{"compound": "pristine TiN(100) compared to amorphous Si3N4 bearing NH2 (4.3 nm⁻²) and NH (4.3 nm⁻²)", "system": "initial uptake of RuO4 after the inhibitor ethanethiol (100 Pa; a full layer wherever it stays), precursor gas at 10 Pa", "method": "transition-state theory on r2SCAN+rVV10 (no better than guessing on published processes)", "remark": "this method missed its lab check on sticking probabilities; first steps on ideal surfaces, not a film's selectivity; one patch of a glass that a learned potential made; the limits are for a further step that takes 1 s or no time; the slab has a lower form; this approach missed its lab check on selectivity; uptake on TiN(100) is rough", "lower-bound estimate of the decadic logarithm of the uptake-rate ratio of TiN(100) to Si3N4 at 150 °C": 7.5, "lower-bound estimate of the decadic logarithm of the uptake-rate ratio of TiN(100) to Si3N4 at 250 °C": 6.9, "lower-bound estimate of the decadic logarithm of the uptake-rate ratio of TiN(100) to Si3N4 at 350 °C": 6.4, "upper-bound log10 uptake-rate ratio TiN(100)/Si3N4 at 150 °C": 10.4, "upper-bound log10 uptake-rate ratio TiN(100)/Si3N4 at 250 °C": 9.2, "upper-bound log10 uptake-rate ratio TiN(100)/Si3N4 at 350 °C": 8.4}